Compound  Symmetry  experiment  Method  Result
cubic MnAc2GeO6  #225  -  r2SCAN+U  largest atomic moment 4.13 μB; magnetisation 0.00 T; lead of parallel spins over the best other order -22 meV per magnetic atom
monoclinic Sr2FeTcO6  #12  -  DFT (r2SCAN)  formation energy -2.3 eV/atom
tetragonal rubidium hydroxide  #99  -  DFT (r2SCAN)  calculated least direct gap 4.47 eV
orthorhombic Cs2LiP  #63  -  DFT (r2SCAN)  volume 35 Å³/atom
tetragonal sodium tetrahydroaluminate  #141  NaAlH4 (tetragonal, I41/a): density 1.28 g/cm³  DFT (r2SCAN)  density 1.18 g/cm³; energy above competing phases 44 meV/atom; cohesive energy 2.50 eV/atom
rhombohedral Mn3MoO6  #146  -  r2SCAN+U  calculated band gap 1.2 eV
RbK3Pt2C4  P63mc  -  DFT (r2SCAN)  calculated least direct gap 1.14 eV
orthorhombic TiMnSi  #62  -  DFT (r2SCAN)  volume 14 Å³/atom